DFT results

At the r2SCAN+rVV10 level, a (10$\bar{1}$2) slab of lithium cadmium zinc telluride (LiCdZnTe$_3$) in P$\bar{3}$m1 shows an ionization potential of 4.83 eV.

At the r2SCAN level, a (101) slab of radium lanthanum oxide (RaLa$_2$O$_4$) in Pnma shows a surface formation energy of 0.86 J/m2.

According to r2SCAN, TiSiS in I4/mmm (remark: the magnetic order is undecided) has a net magnetic moment μ of 0.08 Bohr magnetons per atom.

At the r2SCAN level, barium thorium phosphide (BaThP$_2$) in R$\bar{3}$m shows an atomic volume of 30.0 Å³ per atom.

According to r2SCAN, the Ni-Pd-In compound NiPdIn$_2$ in Fm$\bar{3}$m has an E$_f$ of -0.31 eV atom⁻¹.

At the r2SCAN level, Zr6Pd16Si7 in R3m shows a shear modulus of 52 GPa and a modulus of elasticity in tension of 142 GPa.

At the r2SCAN+U level, barium nickel diphosphate in P2$_1$/c shows a bulk modulus B of 66 GPa.

At the r2SCAN level, a (010) slab of hafnium tin oxide (Hf$_3$Sn$_7$O$_{20}$) in Cmmm shows a surface formation energy of 1.24 J/m2.